Simulation summary

| Crystal | System | Method | Remark | Energy referenced to the most stable defect geometry with local symmetry 3m [eV] | Interatomic distance from Br averaged over its first nearest neighbors (1NN) [Å] | d$_{min}$(Br–NN) [Å] | max. Br NN distance [Å] | off-centre displacement of bromine [Å] | Magnetic moment per dopant atom [μ_B] |
|---|---|---|---|---|---|---|---|---|---|
| γ-InSe (R3m) with 3.12 % of the Se atoms substituted by Br, i.e. 5.3×10²⁰ Br per cm³ | bulk layered crystal, periodic array of neutral dopants, site beside 3 In (in its layer's upper half, along z), at the undoped r2SCAN+rVV10 lattice, a competing form, site symmetry m | r²SCAN+rVV10 | not checked against measurements | 0.02 | 2.958 | 2.727 | 3.420 | 0.21 | 1 |